BaSi2 [Fddd] was studied in LDA, where its theoretical band gap equals 0.0 eV. Measurements on BaSi2 (Pnma) find a band gap of 1.3 eV.